compound & system & theory & remark & infrared intensity (per cell, field normal to the surface) [km/mol] \\
\hline
SiO₂ (amorphous, surface OH: 4.1 nm⁻²) & band of the antisymmetric Si-C stretch of CH3 bonded to Si (mixed with the skeletal bend at Si bonded to two C, Cl and O; one mode per cell) at the reacting site after the step O-H* + SiMe3Cl → O-SiMe2Cl* + CH4, A_cell = 1.5 nm² & GGA-PBEsol & not checked against measurements; one small patch, and a learned potential made the glass; the product may have lower forms & 0.1 \\